1. trigonal Y₃TeSe₂ (No. 164): r2SCAN+rVV10 average Y Bader charge 1.65 e, average Te Bader charge -1.53 e, average Se Bader charge -1.72 e
2. orthorhombic Ba₇CoV₆O₂₁Cl₄ (No. 63): r2SCAN+U average Ba Bader charge 1.67 e, average Co Bader charge 1.43 e, average V Bader charge 2.26 e, average O Bader charge -1.12 e, average Cl Bader charge -0.80 e
3. trigonal KGaZrBr₆ (No. 163): r2SCAN+rVV10 average K Bader charge 0.86 e, average Ga Bader charge 0.72 e, average Zr Bader charge 2.26 e, average Br Bader charge -0.64 e
4. rhombohedral YMgPd₄In₂ (No. 166): r2SCAN average Y Bader charge 1.72 e, average Mg Bader charge 1.61 e, average Pd Bader charge -0.99 e, average In Bader charge 0.32 e
5. Tl2CeNpO6 (Fm-3m): r2SCAN+U average Tl Bader charge 0.76 e, average Ce Bader charge 2.42 e, average Np Bader charge 2.84 e, average O Bader charge -1.13 e
6. hexagonal Ba₃Fe₂RhO₉ (No. 186): r2SCAN+U average Ba Bader charge 1.61 e, average Fe Bader charge 1.88 e, average Rh Bader charge 1.88 e, average O Bader charge -1.16 e
7. Rb2Ta3S6 (Cmc21): r2SCAN average Rb Bader charge 0.81 e, average Ta Bader charge 1.74 e, average S Bader charge -1.14 e
8. trigonal Na₂BaMg(PO₄)₂ (No. 147): r2SCAN average Na Bader charge 0.89 e, average Ba Bader charge 1.65 e, average Mg Bader charge 1.79 e, average P Bader charge 3.87 e, average O Bader charge -1.62 e
9. orthorhombic Y₂Pt₃Si₂ (No. 55): r2SCAN average Y Bader charge 1.78 e, average Pt Bader charge -1.45 e, average Si Bader charge 0.39 e
10. hexagonal Sc₆Sn₂Ge (No. 189): r2SCAN average Sc Bader charge 1.28 e, average Sn Bader charge -2.45 e, average Ge Bader charge -2.79 e
11. monoclinic Ag₂Au₅ (No. 15): r2SCAN average Ag Bader charge 0.27 e, average Au Bader charge -0.11 e
12. CaNi2Cu (R-3m): r2SCAN average Ca Bader charge 1.30 e, average Ni Bader charge -0.50 e, average Cu Bader charge -0.30 e